When substitutional Sc on the Si site (ScSi) in Si₂CN₄ [Aea2] is calculated with HSE06, the minimum Sc–N interatomic distance in charge state +1 is 1.99 angstrom, the Sc off-site displacement, q = +1 is 0.30 angstrom, the minimum Sc–N interatomic distance in charge state 0 is 2.00 angstrom, the Sc off-site displacement, q = 0 is 0.30 angstrom, the minimum Sc–N interatomic distance in charge state -1 is 2.02 angstrom and the Sc off-site displacement, q = -1 is 0.33 angstrom.